compound	symmetry	system	functional	remark	result
TiN(111) slab capped by a complete O plane in place of the next N plane, with one O–H bond per three capping O atoms	-	C atom (in C5H14AlO; bonded to 3 H and Al; one of 2 alike) of reacted AlMe2(OiPr) (turned into C5H14AlO (with H from the slab, on O)), adsorbed at a surface density of 1.08 × 10¹⁴ per cm²	PBEsol ΔSCF on r2SCAN+rVV10 geometries	not checked against measurements; an idealized termination; other products may be lower; the hole is probably overscreened in this small cell	C 1s core-level shift vs. C bonded to 3 H and Al in gaseous AlMe2(OiPr) (adsorbate-free surface work function added) -1.67 eV
hydroxylated monoclinic HfO2(-111) surface (2.3 terminal OH/nm², 2.3 bridging OH/nm²)	-	C atom (bonded to H, O and C, and to O of the surface) of intact adsorbed butanal, adsorbed at a surface density of 0.76 × 10¹⁴ per cm²	PBEsol ΔSCF on r2SCAN+rVV10 geometries	not checked against measurements; a bond of the surface opens	core-level C 1s binding-energy shift (relative to C bonded to H, O and C in gaseous butanal) -1.38 eV
4H-SiC slab with SiO2-covered polar surfaces	-	C atom (bonded to 1 H at 1.11 Å and 3 Si at 1.90 to 1.91 Å; bonded to the added H; 3.6 Å into the 4H-SiC from the interface at the Si face (0001) of 4H-SiC) at interstitial H (charge +1; 4.5 Å into the 4H-SiC from the interface at the Si face (0001) of 4H-SiC) in a stack	HSE06 ΔSCF	atoms' shifts narrowly missed their lab check; one small model of the interface	C 1s core-level shift relative to the same atom in the defect-free structure 1.20 eV
bare (111)-oriented copper surface	-	C atom (bonded to H and 2 C; one of 4 alike) of intact adsorbed benzotriazole, adsorbed at a surface density of 1.14 × 10¹⁴ per cm²	RPBE ΔSCF on r2SCAN+rVV10 geometries	not checked against measurements	core-level C 1s binding-energy shift (relative to C bonded to H and 2 C in gaseous benzotriazole, 1.38 and 1.40 Å from its heavy neighbours, after adding the adsorbate-free surface's work function) -1.39 eV
amorphous SiO2 with 4.1 Si-CH3 per nm²	-	C atom (in C5H2F6O2; bonded to 2 C and O) of reacted hexafluoroacetylacetone (enol) (turned into C6H5F6O2 (with CH3 from the slab, on Si)), coverage 0.69 per nm²	HSE06 ΔSCF on r2SCAN+rVV10 geometries	not checked against measurements; one small patch, and a learned potential made the glass; other products may be lower	change in carbon 1s binding energy from that of carbon bonded to O and 2 C in gaseous hexafluoroacetylacetone at heavy-atom distances of 1.31, 1.36 and 1.52 Å -2.33 eV
bare W(110)	-	C atom (in C8H10O2Ru; bonded to O and Ru, and to 3 W of the surface; C-O 1.31 Å, C-Ru 2.03 Å, C-surface W 2.19 to 2.33 Å) of reacted tricarbonyl(2,3-dimethylbutadiene)ruthenium (split into C8H10O2Ru (on W) and CO (on W)), coverage 0.88 per nm²	RPBE ΔSCF on r2SCAN+rVV10 geometries	not checked against measurements; other products may be lower	C 1s core-level shift (work function of the adsorbate-free surface added) with respect to C bound to O and Ru in gaseous Ru(dmbd)(CO)3 -3.13 eV
(0001) surface of β-Si3N4 with NH2 and NH coverages of 6.0 and 6.0 nm⁻²	-	C atom (in C6H20N4Ta; bonded to 3 H and N; one of 6 alike) of the adsorbed product of the step N-Ta(NMe2)4* + NH3 → N-Ta(NH2)(NMe2)3* + HNMe2 (earlier: Ta(NMe2)5 binds at N-H and loses NMe2 as HNMe2), adsorbed at a surface density of 0.67 × 10¹⁴ per cm²	HSE06 ΔSCF on r2SCAN+rVV10 geometries	not checked against measurements; the product may have lower forms	core-level C 1s binding-energy shift (relative to C bonded to 3 H and N in gaseous Ta(NMe2)5) -0.85 eV
bare (0001) surface of α-Al2O3	-	C atom (bonded to H, O and 2 C; one of 4 alike) of intact adsorbed Ti(OiPr)4, adsorbed at a surface density of 0.73 × 10¹⁴ per cm²	PBEsol ΔSCF on r2SCAN+rVV10 geometries	not checked against measurements	core-level C 1s binding-energy shift (relative to C bonded to H, O and 2 C in gaseous Ti(OiPr)4) -0.29 eV
Ru(0001) with 1 ML of H in fcc sites	-	C atom (bonded to 3 H and C; one of 2 alike) of intact adsorbed 3-hexyne, adsorbed at a surface density of 0.99 × 10¹⁴ per cm²	r2SCAN ΔSCF on r2SCAN+rVV10 geometries	not checked against measurements; at best metastable, as a reacted form is lower; a bond of the surface opens	core-level C 1s binding-energy shift (relative to C bonded to 3 H and C in gaseous hexyne, after adding the adsorbate-free surface's work function) -0.98 eV; initial-state part of the C 1s shift (relative to C bonded to 3 H and C in gaseous hexyne, after adding the adsorbate-free surface's work function) 0.82 eV; final-state (screening) part of the C 1s shift (relative to C bonded to 3 H and C in gaseous hexyne, after adding the adsorbate-free surface's work function) -1.80 eV
4H-SiC	P63mc, no. 186	pair made of hydrogen at an interstitial site and boron at the carbon position, 4H polytype, charge 0, on the C site with 4 Si at 1.89 Å, atom: C with 4 Si at 1.87 to 1.89 Å, 3.1 Å from the defect	HSE06 ΔSCF on r2SCAN geometries	such values missed their lab check	C 1s XPS chemical shift vs. the equivalent site in the defect-free crystal -0.08 eV; ΔEB(C 1s) relative to the perfect-crystal C site average -0.05 eV
hydroxylated monoclinic ZrO2(-111), with 4.5 bridging OH per nm²	-	C atom (in C9H24N3Zr; bonded to 2 H, N and C; one of 3 alike) of the adsorbed product of the step O-H* + Zr(NEtMe)4 → O-Zr(NEtMe)3* + HNEtMe, coverage 0.75 per nm²	PBEsol ΔSCF on r2SCAN+rVV10 geometries	not checked against measurements; the product may have lower forms	core-level C 1s binding-energy shift (relative to C bonded to 2 H, N and C in gaseous Zr(NEtMe)4) -0.65 eV
bare GaAs(110)	-	C atom (bonded to 2 O and C) of intact adsorbed acetic acid, coverage 0.74 per nm²	PBEsol ΔSCF on r2SCAN+rVV10 geometries	not checked against measurements; less sure, as electrons probably drifted into a level that the hole pulls down	ΔEB(C 1s) relative to C coordinated by 2 O and one C in AcOH gas -1.81 eV
bare amorphous InGaZnO4	-	C atom (in C6H16NSi; bonded to H, 2 C and N; one of 2 alike) of reacted SiH3(NiPr2) (split into C6H16NSi (on Ga and O) and H (on Zn)), coverage 0.86 per nm²	PBEsol ΔSCF on r2SCAN+rVV10 geometries	not checked against measurements; one small patch, and a learned potential made the glass; other products may be lower	core-level C 1s binding-energy shift (relative to C bonded to H, N and 2 C in gaseous SiH3(NiPr2)) 0.62 eV
bare, unpassivated (100) MgO	-	C atom (bonded to 2 H, C and Zn; one of 2 alike) of intact adsorbed ZnEt2, adsorbed at a surface density of 0.71 × 10¹⁴ per cm²	PBEsol ΔSCF on r2SCAN+rVV10 geometries	not checked against measurements	core-level C 1s binding-energy shift (relative to C bonded to 2 H, C and Zn in gaseous ZnEt2) -1.41 eV
hydrogen-passivated Si0.5Ge0.5(100)-2×1 surface (one H on each dimer atom)	-	C atom (in C4F6; bonded to 2 F and C, and to Ge of the surface) of reacted hexafluorobutadiene (inserted into a surface Ge-Si bond), adsorbed at a surface density of 0.82 × 10¹⁴ per cm²	PBEsol ΔSCF on r2SCAN+rVV10 geometries	not checked against measurements; one random arrangement of the alloy; other products may be lower	ΔEB(C 1s) relative to C coordinated by 2 F and one C in C4F6 gas -2.55 eV
amorphous Si2N2O with 1.7 NH2, 3.4 OH and 3.4 NH per nm²	-	C atom (in C5HF6O2, which has no bond to the surface; bonded to O and 2 C; one of 2 alike) of reacted hexafluoroacetylacetone (enol) (split into C5HF6O2 (with no bond to the surface) and H (on N)), adsorbed at a surface density of 0.85 × 10¹⁴ per cm²	HSE06 ΔSCF on r2SCAN+rVV10 geometries	not checked against measurements; one small patch, and a learned potential made the glass; the surface is metastable, as it has a lower form; other products may be lower	change in carbon 1s binding energy from that of carbon bonded to O and 2 C in gaseous hexafluoroacetylacetone at heavy-atom distances of 1.31, 1.36 and 1.52 Å -2.56 eV